Computed values

| Compound | Case | Method | Remark | Distance from In to its nearest bonded O neighbour [Å] | Longest In-O bond distance [Å] |
|---|---|---|---|---|---|
| clean a-InGaZnO4 slab | surface In atom (bonded to 5 O; 3.6 Å below the adsorbate-free surface's top heavy atom) beside reacted (3-dimethylaminopropyl)dimethylindium (split into C6H15InN (on O) and CH3 (on In)), surface concentration Γ = 0.86 nm⁻² | r2SCAN+rVV10 | one small patch, and a learned potential made the glass; other products may be lower | 2.09 | 2.38 |